Calculated properties

We ran r²SCAN+rVV10 on Bi2ZrBa in #166 and found that its mean Bader basin volume (Ba) is 29.5 Å³, its mean Bader basin volume (Zr) is 17.9 Å³ and its mean Bader basin volume (Bi) is 44.2 Å³.
When InLaBaS4 in #11 is calculated with r²SCAN+rVV10, the mean Bader basin volume (Ba) is 27.4 Å³, the mean Bader basin volume (La) is 21.5 Å³, the mean Bader basin volume (In) is 17.0 Å³ and the mean Bader basin volume (S) is 31.5 Å³.
When InTeAt in P21/c is calculated with r²SCAN+rVV10, the mean Bader basin volume (In) is 23.6 Å³, the mean Bader basin volume (Te) is 42.9 Å³ and the mean Bader basin volume (At) is 54.8 Å³.
We ran r2SCAN on Ag3MgSr3 in #12 and found that its mean Bader basin volume (Sr) is 23.8 Å³, its mean Bader basin volume (Mg) is 13.4 Å³ and its mean Bader basin volume (Ag) is 42.7 Å³.
When CaS2O3·6H2O in #2 is calculated with r²SCAN+rVV10, the mean Bader basin volume (Ca) is 11.5 Å³, the mean Bader basin volume (H) is 2.0 Å³, the mean Bader basin volume (S) is 17.6 Å³ and the mean Bader basin volume (O) is 16.4 Å³.
We ran r²SCAN+rVV10 on AgK6Br5 in #12 and found that its mean Bader basin volume (K) is 22.3 Å³, its mean Bader basin volume (Ag) is 52.7 Å³ and its mean Bader basin volume (Br) is 48.4 Å³.
When RhTiSr in #129 is calculated with r2SCAN, the mean Bader basin volume (Sr) is 25.7 Å³, the mean Bader basin volume (Ti) is 12.0 Å³ and the mean Bader basin volume (Rh) is 41.5 Å³.
We ran r²SCAN+U on Mn3GdBa4O12 in #166 and found that its mean Bader basin volume (Ba) is 22.7 Å³, its mean Bader basin volume (Gd) is 13.3 Å³, its mean Bader basin volume (Mn) is 6.5 Å³ and its mean Bader basin volume (O) is 13.0 Å³.
When RuMoNb in #129 is calculated with r2SCAN, the mean Bader basin volume (Nb) is 13.4 Å³, the mean Bader basin volume (Mo) is 16.6 Å³ and the mean Bader basin volume (Ru) is 17.7 Å³.
We ran r²SCAN+U on Np3PbRb4O12 in #229 and found that its mean Bader basin volume (Rb) is 23.0 Å³, its mean Bader basin volume (Pb) is 20.0 Å³, its mean Bader basin volume (Np) is 14.1 Å³ and its mean Bader basin volume (O) is 14.8 Å³.
When Ta2FeCa2O8 in #15 is calculated with r²SCAN+U, the mean Bader basin volume (Ca) is 11.5 Å³, the mean Bader basin volume (Fe) is 10.6 Å³, the mean Bader basin volume (Ta) is 9.5 Å³ and the mean Bader basin volume (O) is 13.7 Å³.
When FeRh12B6 in Im-3 is calculated with r2SCAN, the mean Bader basin volume (Fe) is 10.5 Å³, the mean Bader basin volume (Rh) is 14.2 Å³ and the mean Bader basin volume (B) is 6.0 Å³.